First-principles data

r2SCAN+rVV10//rev-vdW-DF2 gives H2 adsorbed on Ru(0001) precovered with 11.8 O per nm² (1.02 nm² cell) (remark: a rough estimate, and no saddle) an energy barrier for the molecule to penetrate the adlayer, relative to the gas phase of 0.14 eV.
optB88-vdW//rev-vdW-DF2 gives Al(C2H5)3 on Al/Ni-terminated NiAl(110) in the presence of preadsorbed C2H5 (5.3 × 10¹⁴ cm⁻²) (surface cell area 0.94 nm²) (remark: a rough estimate, and no saddle) an energy barrier for the molecule to penetrate the adlayer, relative to the gas phase of 0.95 eV.
optB88-vdW//rev-vdW-DF2 gives adsorbed MoF5 on Mo(110) with preadsorbed F at 7.1 atoms/nm² (surface cell area 1.12 nm²) (remark: a rough estimate, and no saddle; the path's top lies elsewhere) an energy barrier for the molecule to penetrate the adlayer, relative to the gas phase of 0.03 eV.